Computed values

| Formula | Case | Functional | Remark | Polar displacement at the film center normalized to the bulk value (along the bulk polar direction) [%] | Magnitude of the in-plane cation–anion polar displacement at the film center [Å] | Relative cation–anion displacement at the centre of the film (positive for cations shifted towards the positive surface) [Å] |
|---|---|---|---|---|---|---|
| slab model of the orthorhombic Pca21 Hf0.5Zr0.5O2 (100) surface (free-standing, 6 cation layers) | [001] polar axis, Hf and Zr on alternating atomic planes, HCl adsorbed on both surfaces at 1 per 26 Å² each | r2SCAN+rVV10 | not checked against measurements | 92 | 0.267 | 0.006 |